Simulation summary

At the a constant relaxation time in r²SCAN with spin-orbit coupling level, Cs2CuSb (space group Cmcm) (temperature: 600, doping: 20) shows a Seebeck coefficient at 600 K and an electron concentration of 10²⁰ cm⁻³ in the constant relaxation time approximation of -292 μV K⁻¹ and a S (p-type, 10²⁰ cm⁻³, 600 K, constant τ) of 349 μV K⁻¹.